In₄Ga₂NPSb₄ in Pmm2, orthorhombic
functional: PET-OMat-S (machine-learned potential)
remark: doubtful: the cell and its end members may not have kept one structure
energy of mixing from In6NPSb4 and Ga6NPSb4 in the Pmm2 structure: 46.29 meV/atom

InGa₅NPSb₄ in Pmm2, orthorhombic
functional: HSE06
remark: doubtful: the cell and its end members may not have kept one structure
energy of mixing from In6NPSb4 and Ga6NPSb4 in the Pmm2 structure: -36.59 meV/atom